Within PBEsol on HSE06 geometries, a N atom occupying an O lattice site in cassiterite (stannic oxide) (charge +3, spin 1, about C1 symmetry, nucleus: Sn with 6 O at 1.96 to 2.30 Å, 3.15 Å from the atom with the most spin) (remark: this charge is never the stable one; the isotropic part lacks core polarization) is found to have an isotropic ¹¹⁹Sn hyperfine coupling a of -94.6 MHz and an axial ¹¹⁹Sn hyperfine coupling b (A∥ = a + 2b) of -8.24 MHz.